DFT results

crystal & case & functional & remark & result \\
\hline
InGaZnO₄ (amorphous, 6.9 surface OH per nm²) & surface Ga atom (bonded to 3 O, and to C of the adsorbate; 1.1 Å below the adsorbate-free surface's top heavy atom) beside intact adsorbed CF2, adsorbed at an areal density of 0.86/nm² & r2SCAN ΔSCF on r2SCAN+rVV10 geometries & its lab check passed, but had no case like this; one small patch, and a learned potential made the glass; the surface is metastable, as it has a lower form; a bond of the surface opens & core-level Ga 2p3/2 binding-energy shift (relative to the substrate's own line) 0.40 eV; initial-state part of the Ga 2p3/2 shift (relative to the substrate's own line) 0.19 eV; final-state (screening) part of the Ga 2p3/2 shift (relative to the substrate's own line) 0.21 eV \\
a-Al₂O₃ with an OH site density of 7.2 sites/nm² & reaction C4H12NSi* + H2O → C4H13NOSi + H* at a full inhibitor layer of bis(dimethylamino)dimethylsilane (bound by SiMe2(NMe2)2 + H* → SiC4H12N* + C2H7N; 1.8 per nm²), slab cell with a surface area of 1.11 nm² & HSE06-D3(BJ)//r2SCAN+rVV10 & r2SCAN+rVV10 missed its lab check on layers' densities and losses; one patch of a glass that a learned potential made; the slab has a lower form & reaction energy (from the separated reactants to the adsorbed products) 0.46 eV; reaction energy (from the separated reactants to the separated products) 1.28 eV; reaction energy (from the separated reactants to the separated products, with the surface annealed) 1.11 eV; desorption energy of the gaseous product 0.82 eV \\